Computed values

We ran AM05 on the point defect Co$_{Ni}$ (site 4 of 5) in Ni$_{12}$WZn$_3$ (P4/mmm, #123) (x_Co = 8.33%) and found that its density of states within about 0.4 eV of the Fermi energy is 1.097 states/eV per atom, its spin polarization near the Fermi level is -33.49 %, its total spin magnetic moment of the cell is 3.309 μ_B and its largest single-site spin moment (m$_{max}$) is 0.565 μ_B.
We ran BLYP on Ba$_4$MgSn (P4/mmm, #123) and found that its density of states within about 0.4 eV of the Fermi energy is 0.918 states/eV per atom.
When the point defect Ag$_{W}$ in P$_2$W (C2/m, #12) (x_Ag = 16.7%) is calculated with WC, the density of states within about 0.4 eV of the Fermi energy is 0.358 states/eV per atom.
When the point defect Va$_{V}$[0] in CN$_2$Ti$_2$V (I4mm, #107) (supercell size: 30 atoms) is calculated with r2SCAN+rVV10, the density of states within about 0.4 eV of the Fermi energy is 0.329 states/eV per atom.
When a neutral Al vacancy (next to 5 Al, 1 Nb, 4 Ni and 4 Ru) in Nb2Ru3Ni3Al4 (P1) (36-atom cell) is calculated with optPBE-vdW, the density of states within about 0.4 eV of the Fermi energy is 0.544 states/eV per atom.
When Hf substituting for Ta (site 2 of 3) in Ti3Ta3V2C4 (P3m1) (1 in 12) is calculated with r2SCAN+rVV10, the density of states within about 0.4 eV of the Fermi energy is 0.553 states/eV per atom, the spin polarization near the Fermi level is 22.62 % and the largest single-site spin moment (m$_{max}$) is 1.962 μ_B.
We ran r2SCAN on Si substituting for Ge in Ni5SnGe (P4/mmm) (1 in 4) (remark: doubtful: the average over energy may be far from the value at the Fermi level itself, and can even change the other way) and found that its density of states within about 0.4 eV of the Fermi energy is 0.433 states/eV per atom.
When Pb substituting for Sn in Ru4Zn2SnGe (P4/mmm) (1 in 4) is calculated with r2SCAN, the density of states within about 0.4 eV of the Fermi energy is 0.881 states/eV per atom.
When the point defect Sc$_{Ti}$ (12-fold site) in Co$_2$Ti$_5$ (P-1, #2) (1 of 20 replaced) is calculated with LDA, the density of states within about 0.4 eV of the Fermi energy is 1.114 states/eV per atom.
When CGeSi$_7$Sn$_3$ (Cm, #8) is calculated with PBEsol, the density of states within about 0.4 eV of the Fermi energy is 0.140 states/eV per atom.
We ran PBEsol on the point defect In$_{Sb}$ in PtSbSe (P2$_1$3, #198) (1 of 16 replaced) and found that its density of states within about 0.4 eV of the Fermi energy is 0.405 states/eV per atom.
When the point defect O$_{i}$[0] in Ca$_2$Ir$_4$NiP$_3$ (P-4m2, #115) (supercell size: 30 atoms) is calculated with r2SCAN, the density of states within about 0.4 eV of the Fermi energy is 0.518 states/eV per atom.
When the point defect Lu$_{Sc}$ (site 1 of 3) in Au$_4$RuSc$_5$ (P4/mmm, #123) (x_Lu = 10%) is calculated with SOGGA, the density of states within about 0.4 eV of the Fermi energy is 0.709 states/eV per atom.
We ran rMS-RPBEl on AsSe$_3$Ti$_3$ (P6$_3$/m, #176) and found that its density of states within about 0.4 eV of the Fermi energy is 0.653 states/eV per atom.
We ran optB88-vdW+SOC on ScNi5 (P6/mmm) and found that its density of states within about 0.4 eV of the Fermi energy is 1.151 states/eV per atom, its largest single-site spin moment (m$_{max}$) is 0.317 μ_B and its largest magnitude of the atomic orbital moment μ$_L$ is 0.022 μ_B.
When CoRhV$_6$ (Pm-3, #200) is calculated with AM05, the density of states within about 0.4 eV of the Fermi energy is 1.028 states/eV per atom.
We ran r2SCAN on the point defect Vac$_{Cu}$[0] in Al$_5$Cu$_2$ (R-3m, #166) (supercell size: 49 atoms) and found that its density of states within about 0.4 eV of the Fermi energy is 0.328 states/eV per atom.
We ran HSE06 on Co$_2$Ni$_8$Pt (C2/m, #12) and found that its density of states within about 0.4 eV of the Fermi energy is 0.364 states/eV per atom.
We ran r2SCAN+SOC on the point defect W$_{Ti}$ in NbSiTi (P31m, #157) (1 of 9 replaced) and found that its density of states within about 0.4 eV of the Fermi energy is 0.750 states/eV per atom.
We ran PBEsol on the point defect Vac$_{Zr}$[0] (site 2 of 3) in Hf$_3$N$_8$Zr$_5$ (P-1, #2) (supercell size: 32 atoms) and found that its density of states within about 0.4 eV of the Fermi energy is 0.281 states/eV per atom.
We ran v2-sregTM on the point defect Vac$_{Mg}$[0] in Au$_2$MgSc (P6$_3$/mmc, #194) (supercell size: 32 atoms) and found that its density of states within about 0.4 eV of the Fermi energy is 0.586 states/eV per atom.
When a neutral Ti vacancy (site 3 of 3) in Ti5Fe4Ga (P4/mmm) (40-atom cell) is calculated with PBEsol, the density of states within about 0.4 eV of the Fermi energy is 0.539 states/eV per atom.
We ran vdW-DF3-opt2 on the point defect Zn$_{Al}$ (site 1 of 2) in AlCu$_5$ (P3m1, #156) (x_Zn = 25%) and found that its density of states within about 0.4 eV of the Fermi energy is 0.310 states/eV per atom.
We ran MGGAC on the point defect Si$_{As}$ (site 2 of 4) in As$_4$Ga$_8$N$_3$Sb (P3m1, #156) (x_Si = 25%) and found that its density of states within about 0.4 eV of the Fermi energy is 0.127 states/eV per atom.